Computed values

Task: estimate the optB88-vdW result for a (100) slab of LiBa2AlS4 (lithium barium aluminum sulfide) in P2_1/m (13.7 Å thin film).
Answer: computed electronic band gap 1.9 eV

Task: estimate the r2SCAN+D3(BJ) result for Zr2Sn3S5Se5 in Cm.
Answer: computed electronic band gap 0.3 eV

Q: What does HSEsol give for a film, in (0001) orientation, of dihafnium selenide (thickness ≈ 12 Å)?
A: The computed electronic band gap is 0.0 eV.

Task: estimate the HSE12s result for a (10-10)-oriented intermetallic Hf3Co2Au3 surface in P-62m (18.0 Å thin film).
Answer: computed electronic band gap 0.0 eV

Task: estimate the HISS+SOC result for a (100)-oriented intermetallic Y2Pt2Sn surface in P4/mbm (7.6 Å thin film).
Answer: computed electronic band gap 0.0 eV

Q: What does HSE06 give for a (11-20)-oriented LaZrSbO6 surface in P312 (10.8 Å thin film)?
A: The computed electronic band gap is 4.6 eV.

Q: What does HSE06 give for a (100)-oriented Ba4SbTe2Cl surface in I4/mmm (6.9 Å thin film)?
A: The computed electronic band gap is 1.5 eV.

Task: estimate the HSE06 result for a (100) slab of SrPt2InSb (strontium platinum indium antimonide) in P2_1/m (9.4 Å thin film).
Answer: computed electronic band gap 0.0 eV

Q: What does HSE06+D3(BJ) give for a two-dimensional structure of VTeSe4 in C2/m (2-layer) (remark: doubtful)?
A: The computed electronic band gap is 0.3 eV.

Task: estimate the HSE06+D3(BJ) result for ordered Cu2Hf0.5Zr0.5Se3 in Pm.
Answer: computed electronic band gap 1.1 eV

Task: estimate the PBEsol result for Sr2IrCd2 in C2/m.
Answer: computed electronic band gap 0.0 eV

Q: What does HSE06 give for a (010)-oriented Ge3Se2Te surface in P2_1/m (4.0 Å thin film)?
A: The computed electronic band gap is 1.9 eV.